{"formula": "Be₂Te₃Zn (010)", "sg": "Cc, no. 9", "case": "12.2 Å film", "xc": "r²SCAN", "E_vac − E_VBM [eV]": 5.44}